DFT results

At the r2SCAN level, an O atom (bonded to 2 In and 2 Ga at 1.95 to 2.29 Å) in amorphous indium gallium zinc oxide with an atomic ratio of In:Ga:Zn = 2:2:1 (quenched structure 7, no defects) (remark: such values missed their lab check; a learned potential made the glass) shows a ¹⁷O C_Q of 3.59 MHz and an asymmetry parameter η of the electric field gradient tensor of 0.41. At the r2SCAN level, an O atom (bonded to 3 Zn; 3.39 Å from the defect) at an O vacancy holding two H (charge 0; as two H on metals; the missing O was bonded to 2 Ga and 1 Zn; nearest metals Zn at 1.8 Å, Ga at 2.0 Å, Ga at 2.2 Å, In at 3.6 Å and Zn at 3.7 Å) in amorphous InGaZnO4 quenched at 270 K/ps (remark: such values missed their lab check; a learned potential made the glass; includes a lasting rearrangement of the glass) shows a ¹⁷O C_Q of 5.78 MHz and an asymmetry parameter η of the electric field gradient tensor of 0.24. According to PBEsol on r2SCAN geometries, Ta diffusion via vacancies in NiAl (nickel monoaluminide) (Pm-3m, #221) (occupying the Al lattice site, associated with a missing Al atom) (remark: not checked against measurements) has an E_b(solute–vacancy), with E_b > 0 for attraction of 0.34 eV. At the B3LYP-D4/C-PCM level, the eighth intermediate in the aqueous cleavage of the Si-N bond of Si(NH2)3-NHSi(CH3)3 (a cluster model of SiCN) by H3PO4 (3 further explicit waters, etchant at 1 mol/L, associative path; at this point: adduct) shows a Si–N distance to the leaving group of 1.989 Å.